1. uncovered Ag(111) surface, etch step HBr(g) → Br (on 3 Ag) + H (on 3 Ag) (HBr breaking its H-Br bond), 1.15 nm² surface cell: r2SCAN+rVV10 Bader charge of the reacting Br atom at the transition state -0.35 e, Bader charge of the reacting H atom at the transition state 0.05 e